r²SCAN+rVV10 gives the neutral point defect Hᵢ in trigonal MoSTe (space group #156) (36-atom cell, chemical potentials of the pure elements) a defect formation energy of 0.99 eV. BEEF-vdW gives a neutral C interstitial in TiSi2C3 (space group Cm) (48-atom cell, from the pure elements) (remark: doubtful: it includes the strain energy of another functional's geometry) a defect formation energy of 1.90 eV. MACE-MPA-0 (machine-learned potential) predicts that the neutral point defect V(Al) (next to 4 Al, 4 Ta and 4 Ti) in orthorhombic Ti₂TaAl₃ (space group #65) (36-atom cell, chemical potentials of the pure elements) has a defect formation energy of 2.78 eV. r²SCAN+D3(BJ)-ATM gives the neutral point defect Hg(Cd) (next to 2 S and 2 Te) in monoclinic ordered Cd₀.₅Hg₀.₅S₀.₅Te₀.₅ (space group #6) (24-atom cell, chemical potentials of the pure elements) a defect formation energy of 0.92 eV. HSE06 hybrid DFT gives the neutral point defect V(H) (site 2 of 2) in clinohedrite (CaH₂ZnSiO₅) (40-atom cell, chemical potentials of the pure elements) a defect formation energy of 3.33 eV. PET-MAD-S 1.6 (machine-learned potential) predicts that the neutral point defect V(C) (site 1 of 3) in monoclinic Zr₈C₄O₃ (space group #12) (30-atom cell, chemical potentials of the pure elements) has a defect formation energy of 2.59 eV. DFT (PBEsol) gives the neutral point defect V(Cu) in monoclinic Sr₃Au₄Cu₂ (space group #12) (27-atom cell, chemical potentials of the pure elements) a defect formation energy of 0.11 eV. r2SCAN meta-GGA predicts that the neutral point defect Cuᵢ in monoclinic Mg₂Zn₄S₅Se (space group #8) (36-atom cell, chemical potentials of the pure elements) has a defect formation energy of 3.09 eV. DFT (PBEsol) gives the neutral point defect Oᵢ in monoclinic ordered Mg₂Sn₀.₅Si₀.₅O₄ (space group #12) (28-atom cell, chemical potentials of the pure elements) a defect formation energy of 1.32 eV. MACE-MPA-0 (machine-learned potential) gives the neutral point defect Ti(Pd) (14-fold site) in rhombohedral Ti₃Pd₄ (space group #148) (palladium-rich, 28 atoms/cell) a defect formation energy of 2.28 eV. r2SCAN meta-GGA predicts that a neutral O vacancy (site 7 of 8) in TiGeO4 (space group Cm) (36-atom cell, from the pure elements) has a defect formation energy of 4.11 eV. HSE06 hybrid DFT gives the neutral point defect Au(Ag) (site 3 of 7) in trigonal Au₃Ag₇In₂ (space group #156) (48-atom cell, chemical potentials of the pure elements) (remark: doubtful: it includes the strain energy of another functional's geometry) a defect formation energy of -0.15 eV. r2SCAN meta-GGA predicts that the neutral point defect V(Rh) (10-fold site) in tetragonal Rh₅In₇ (space group #107) (rhodium-rich, 36 atoms/cell) has a defect formation energy of 1.03 eV. DFT (PBEsol) gives the neutral point defect Se(Ag) in monoclinic Ag₂SbTe₂Se (space group #8) (36-atom cell, chemical potentials of the pure elements) a defect formation energy of 0.32 eV. HSE06 hybrid DFT predicts that a neutral La vacancy (6-fold site) in La5B2N4O2 (space group P-1) (26-atom cell, from the pure elements) (remark: doubtful: it includes the strain energy of another functional's geometry) has a defect formation energy of 2.35 eV. DFT (PBEsol) predicts that the neutral point defect Cᵢ in hexagonal Ni₆In₂BiSb (space group #187) (30-atom cell, chemical potentials of the pure elements) (remark: doubtful: a reported test of magnetic order or of stability may not show what is said of it) has a defect formation energy of 0.48 eV.